The point defect Nb_{Ti} in Ti2V3Fe in #166 (25% Nb doping) was studied in OFR2, where its density of electronic states g(E) within roughly 0.4 eV on either side of the Fermi level equals 0.834 states/eV per atom.